crystal  space group  case  theory  remark  result
CdRb2O2  Pbcn, #60  (001) surface plane, film 12.6 angstroms in thickness  DFT (r2SCAN)  -  E_surf 0.42 J/m²
CoNi4  R-3m  -  PBEsol+DMFT  -  largest paramagnetic-state d-shell local moment at long times 0.937 Bohr magnetons; maximum instantaneous local moment of a d shell 1.655 Bohr magnetons
potassium trifluoroargentate(II)  Pnma, #62  (001) surface plane, film 12.0 angstroms in thickness  DFT (r2SCAN)  -  D(E) averaged from about 0.2 eV below to about 0.2 eV above EF 0.239 states/eV per atom
Zr4BTe4  C2/m, #12  selenium at the tellurium position (Se_Te) (4-fold site), 1 in every 12 substituted  optPBE-vdW  doubtful: it includes the strain energy of another functional's geometry  energy of substitution -0.77 eV
ordered Hf0.6Zr0.4C  I4/mmm, #139  (110) surface plane, film 9.3 angstroms in thickness  vdW-DF3-opt1  -  D(E) averaged from about 0.2 eV below to about 0.2 eV above EF 0.166 states/eV per atom
K2Pb2Ge2O7  P-3  (10-10) surface, 10.0 Å film  DFT (LDA)  -  calculated VBM–CBM gap 2.39 eV
HfZrS3Te  Pm  sheet, 1 layer  TM  doubtful  conduction band minimum below the vacuum level 4.92 eV
4H-niobium diselenide  P-6m2, #187  cadmium at the niobium position (Cd_Nb) (site 3 of 3), 1 in every 12 substituted  BEEF-vdW  doubtful: it includes the strain energy of another functional's geometry  energy of substitution 3.18 eV
Al3Mn3SiGe2  Fmm2, #42  -  TM  -  average electron effective mass 1.01 m₀
AuPtRh2Mg4  R-3m, #166  -  DFT (r2SCAN)  -  lattice constant a 4.425 Å; cell parameter along the c axis 21.68 Å; crystal density 9.421 g/cm^3; ⟨dNN⟩ 2.683 Å; minimum interatomic distance 2.664 Å
BaTiNiP2  I-4m2  -  HSEsol  -  calculated widest DOS gap near the Fermi level EF 0.300 eV; calculated HOMO-LUMO energy gap ΔEHL 0.300 eV
ZrIr2Pd  P4/mmm  W substituting for Zr, 1 in 8  DFT (PBEsol)  -  D(E) averaged from about 0.4 eV below to about 0.4 eV above EF 0.652 states/eV per atom
Ni6SnTeSe  I4mm  -  MACE-MPA-0 (machine-learned potential)  -  bulk modulus K 111 GPa
CrHfP  Pnma, #62  (001) surface plane, film 7.5 angstroms in thickness  DFT (PBEsol)  -  E_surf 2.44 J/m²
Ba2IrO6  Fm-3m  neutral Ba interstitial, 72-atom cell  DFT (PBEsol)  -  D(E) averaged from about 0.4 eV below to about 0.4 eV above EF 0.611 states/eV per atom
Ru4CaGe6  I-42m, #121  -  MACE-MPA-0 (machine-learned potential)  -  bulk modulus K 126 GPa
Nb10Si7  P-31m  -  DFT (r2SCAN)  -  D(E) averaged from about 0.4 eV below to about 0.4 eV above EF 0.466 states/eV per atom
ZnSr2O3  Immm, #71  -  DFT (PBEsol)  -  calculated VBM–CBM gap 1.04 eV
GaZn3O4  I-42m, #121  neutral zinc-on-gallium antisite defect (Zn_Ga), 32-site supercell  hybrid DFT (HSE06)  -  D(E) averaged from about 0.4 eV below to about 0.4 eV above EF 0.077 states/eV per atom
K2SnBr4  C2/m  (100) surface, 6.2 Å film  N12  -  IP 4.87 eV
Zn2Au2Pd5  C2/m, #12  (100) surface plane, film 11.2 angstroms in thickness  hybrid DFT (HSE06)  -  calculated VBM–CBM gap 0.00 eV
CuAg2Au5  I4/mmm, #139  -  EAM (force field)  -  min. optical phonon freq. at Γ (imag. as negative) 59.30 cm-1
Au4BaAs2  C2/m, #12  (100) surface plane, film 12.0 angstroms in thickness  DFT (r2SCAN)  -  E_surf 0.62 J/m²
Cd5Zn3Se8  Cm  neutral Zn vacancy (site 2 of 3), 32-atom cell  r2SCAN+D4  -  calculated widest DOS gap near the Fermi level EF 1.319 eV; calculated HOMO-LUMO energy gap ΔEHL 0.000 eV
In3Ir  Cmcm, #63  neutral vacancy on the iridium sublattice (V_Ir), 24-site supercell  DFT (r2SCAN)  -  mean outward NN displacement Δr around the defect 0.045 Å; maximum host-atom displacement 0.206 Å
Al3Ga2BN6  R3, #146  neutral aluminum-on-boron antisite defect (Al_B), 48-site supercell  hybrid DFT (HSE06)  -  calculated widest DOS gap near the Fermi level EF 4.925 eV; calculated HOMO-LUMO energy gap ΔEHL 4.925 eV
L21 AlRu2Nb  -  bismuth at the niobium position (Bi_Nb), 1 in every 8 substituted  DFT (r2SCAN)  -  energy of substitution 3.08 eV
SnRhZr6  Pm-3, #200  platinum at the rhodium position (Pt_Rh), 1 in every 4 substituted  DFT (PBEsol)  -  D(E) averaged from about 0.4 eV below to about 0.4 eV above EF 1.061 states/eV per atom
PdSn2  Fm-3m  neutral Sn vacancy, 24-atom cell, Pd-rich  hybrid DFT (HSE06)  doubtful: it includes the strain energy of another functional's geometry  formation energy E_f 0.33 eV
Mg3RhPt2In3  P-62m  (10-10) surface, 13.3 Å film  HSE12  doubtful: it includes the strain energy of another functional's geometry  E_surf 1.16 J/m²
Sc6Te2Se  C2/m  (010) surface, 3.8 Å film  hybrid DFT (HSE06)  doubtful  conduction band minimum below the vacuum level 2.85 eV
AgRh4Sr2Sb3  P-4m2, #115  -  DFT (r2SCAN)  -  lattice constant a 4.441 Å; cell parameter along the c axis 10.93 Å